First-principles data

FeTiTe (F-43m) was studied in r²SCAN (remark: signs depend on the cell's orientation), where its electronic contribution to the electro-optic coefficient r41 equals 0.43 pm/V.